{"compound": "the reaction SiF3CH3* → CH3* + SiF3* on Si-terminated Mo5Si3(110)", "method": "rev-vdW-DF2", "breaking C-Si bond distance at the TS [Å]": 2.14, "ν_imag of the transition state (magnitude, slab frozen) [1/cm]": 204, "Bader charge on the adsorbate in the transition state (net) [e]": -0.46, "ZPE correction to Ea,fwd [eV]": -0.04}